DFT results

Formula  Space group  Case  Functional  Result
CeSbOS2  No. 11  antimony-121 Mössbauer spectra  r2SCAN+rVV10  isomer shift against InSb (Sb) -4.78 mm/s; quadrupole coupling (Sb) 10.13 mm/s; field gradient Vzz (Sb) -23.1 ×10²¹ V/m²; field gradient's asymmetry (Sb) 0.37
Nb12Bi3Sb  Pmmm  121Sb Mössbauer spectrum  r2SCAN  isomer shift against InSb (Sb) 3.29 mm/s; quadrupole coupling (Sb) 0.65 mm/s; field gradient Vzz (Sb) -1.49 ×10²¹ V/m²; field gradient's asymmetry (Sb) 0.18
Ra2Sr2Sb2O  No. 139  antimony-121 Mössbauer spectra  r2SCAN+rVV10  isomer shift against InSb (Sb) 1.45 mm/s; quadrupole coupling (Sb) -0.14 mm/s; field gradient Vzz (Sb) 0.31 ×10²¹ V/m²; field gradient's asymmetry (Sb) 0.00
BaSrYSbO6  No. 216  antimony-121 Mössbauer spectra  r2SCAN  isomer shift against InSb (Sb) 8.61 mm/s; quadrupole coupling (Sb) 0.00 mm/s
Sc8SbAs3Te4  No. 166  antimony-121 Mössbauer spectra  r2SCAN  isomer shift against InSb (Sb) 1.54 mm/s; quadrupole coupling (Sb) -0.23 mm/s; field gradient Vzz (Sb) 0.52 ×10²¹ V/m²; field gradient's asymmetry (Sb) 0.00
ZrPtSb  Pnma  121Sb Mössbauer spectrum  r2SCAN  isomer shift against InSb (Sb) 2.27 mm/s; quadrupole coupling (Sb) -4.78 mm/s; field gradient Vzz (Sb) 10.9 ×10²¹ V/m²; field gradient's asymmetry (Sb) 0.26
Sr4SbAsI2  No. 10  antimony-121 Mössbauer spectra  r2SCAN+rVV10  isomer shift against InSb (Sb) 1.55 mm/s; quadrupole coupling (Sb) -2.33 mm/s; field gradient Vzz (Sb) 5.31 ×10²¹ V/m²; field gradient's asymmetry (Sb) 0.58
Cu13TiSb3S16  P-43n  121Sb Mössbauer spectrum  r2SCAN  isomer shift against InSb (Sb) -0.91 mm/s; quadrupole coupling (Sb) -0.01 mm/s; field gradient Vzz (Sb) 0.019 ×10²¹ V/m²; field gradient's asymmetry (Sb) 0.00
La6SbAs2Te3  C2/m  121Sb Mössbauer spectrum  r2SCAN+rVV10  isomer shift against InSb (Sb) 1.17 mm/s; quadrupole coupling (Sb) -0.89 mm/s; field gradient Vzz (Sb) 2.03 ×10²¹ V/m²; field gradient's asymmetry (Sb) 0.25
Au2SnSb  No. 123  antimony-121 Mössbauer spectra  r2SCAN  isomer shift against InSb (Sb) -1.87 mm/s; quadrupole coupling (Sb) -1.29 mm/s; field gradient Vzz (Sb) 2.94 ×10²¹ V/m²; field gradient's asymmetry (Sb) 0.00
SrSbS2F  No. 129  antimony-121 Mössbauer spectra  r2SCAN+rVV10  isomer shift against InSb (Sb) -6.06 mm/s; quadrupole coupling (Sb) 11.42 mm/s; field gradient Vzz (Sb) -26.0 ×10²¹ V/m²; field gradient's asymmetry (Sb) 0.00
Na2InSbCl6  No. 146  antimony-121 Mössbauer spectra  r2SCAN+rVV10  isomer shift against InSb (Sb) -10.08 mm/s; quadrupole coupling (Sb) 1.71 mm/s; field gradient Vzz (Sb) -3.89 ×10²¹ V/m²; field gradient's asymmetry (Sb) 0.00